Calculated properties

H-terminated Ge(001)-(2×1) under +1.5% in-plane strain, reaction H* + H* → H2(g) (recombinative desorption) at neighbouring atoms of two dimers in one row (Ge-H and Ge-H), 2.64 nm² supercell | transition-state theory on HSE06-D3(BJ)//r2SCAN+rVV10 with a ωB97M-V cluster correction (remark: r2SCAN+rVV10 missed its lab check on barriers) | log10 of the rate constant of crossing the barrier in s⁻¹ (300 °C): -5.8 | log10 of the rate constant of crossing the barrier in s⁻¹ (400 °C): -3.0 | log10 of the rate constant of crossing the barrier in s⁻¹ (500 °C): -0.9
H-terminated Si(001)-(2×1) under +1.5% in-plane strain, reaction H* + H* → H2(g) (recombinative desorption) at neighbouring atoms of two dimers in one row (Si-H and Si-H), 2.44 nm² supercell | transition-state theory on r2SCAN+rVV10 (remark: this method missed its lab check on barriers) | log10 of the rate constant of crossing the barrier in s⁻¹ (400 °C): -3.2 | log10 of the rate constant of crossing the barrier in s⁻¹ (600 °C): 0.8 | log10 of the rate constant of crossing the barrier in s⁻¹ (800 °C): 3.2 | log10 of the rate constant of crossing the barrier in s⁻¹ (1000 °C): 5.0
monoclinic HfO2(-111) ALD starting surface with 2.3 terminal hydroxyls and 2.3 bridging hydroxyls (OH) per nm², reaction O-H* + Si2Cl6 → O-Si(SiCl3)Cl2* + HCl (first ligand exchange; SiCl3 = trichlorosilyl), 1.31 nm² supercell | transition-state theory on r2SCAN+rVV10 (remark: this method missed its lab check on barriers; a higher saddle may lie on the way; the saddle may be that of another motion) | log10 of the rate constant of crossing the barrier in s⁻¹ (from an intermediate, 100 °C): 2.8 | log10 of the rate constant of crossing the barrier in s⁻¹ (from an intermediate, 200 °C): 5.0 | log10 of the rate constant of crossing the barrier in s⁻¹ (from an intermediate, 300 °C): 6.5 | log10 of the rate constant of crossing the barrier in s⁻¹ (from an intermediate, 400 °C): 7.5
SiO2(101) surface (α-cristobalite) bearing 4.9 OH/nm² as single silanols, reaction O-Hf(MeCp)2(OMe)* + H2O + H2O → O-Hf(MeCp)2(OH)* + MeOH + H2O (co-reactant's ligand exchange; following O-H* + Hf(MeCp)2Me(OMe) → O-Hf(MeCp)2(OMe)* + CH4; the grafted Hf is bonded to one O of the surface), 1.63 nm² supercell | transition-state theory on r2SCAN+rVV10 (remark: this method missed its lab check on barriers; a higher saddle may lie on the way; the products lie above the transition state) | log10 of the rate constant of crossing the barrier in s⁻¹ (from the adsorbed state, 100 °C): 1.3 | log10 of the rate constant of crossing the barrier in s⁻¹ (from the adsorbed state, 200 °C): 3.4 | log10 of the rate constant of crossing the barrier in s⁻¹ (from the adsorbed state, 300 °C): 4.7 | log10 of the rate constant of crossing the barrier in s⁻¹ (from the adsorbed state, 400 °C): 5.7